Computed values

monoclinic FeCuSm2O6 (No. 14) | r2SCAN+U | formation energy per atom -2.56 eV/atom
cubic SnPtCa (No. 216) | r2SCAN | formation energy per atom -0.81 eV/atom